DFT results

Calculations on N on Ge's site next to interstitial F in diamond-cubic Ge (space group Fd-3m) (at the measured lattice, charge 0, C1 but nearly Cs symmetry, atom: the defect's F, with 1 Ge as neighbours) with r²SCAN (remark: the structure may be metastable in r2SCAN) yield a single-atom (Einstein) wavenumber (stiffest axis, with all other atoms held) of 563 cm-1, a single-atom (Einstein) wavenumber (middle axis, with all other atoms held) of 113 cm-1 and a single-atom (Einstein) wavenumber (softest axis, with all other atoms held) of 86 cm-1.